* amorphous-phase InGaZnO4, In atom (neighbours O at 2.05, 2.09, 2.12, 2.12 and 2.23 Å; nearest metal Zn at 2.97 Å), pristine, quenched model 3: HSE06 ΔSCF on r2SCAN geometries (remark: not checked against measurements; a learned potential made the glass) In 3d core-level binding energy shift relative to the In average in the defect-free film -0.05 eV
* a-SiO2 surface at a coverage of 4.1 OH/nm², band of the N-C stretch of CH2 bonded to C and N (mixed with the N-C stretch of CH3 bonded to N; skeletal bend at Hf bonded to two N and two O; 2 modes per cell) at the reacting site after the step O-H* + O-Hf(NEtMe)3* → (O)2Hf(NEtMe)2* + HNEtMe (earlier: Hf(NEtMe)4 binds at O-H and loses NEtMe as HNEtMe), 1.5 nm² surface cell: rev-vdW-DF2 (remark: not checked against measurements; one small patch, and a learned potential made the glass; the product may have lower forms) IR intensity per cell with the field normal to the surface 6.2 km/mol